{"formula": "SrGe2I6", "sg": "C2/m", "case": "sheet, 1 layer", "xc": "r²SCAN+rVV10", "electron affinity [eV]": 3.68}
{"formula": "BaAl2Te4", "sg": "#125", "case": "(101)-oriented surface, 10.5 Å film", "xc": "HISS", "remark": "doubtful: the cells may differ in a second way, such as a distortion that only some of them made, so their differences needn't come from the stated change", "electron affinity [eV]": 3.35}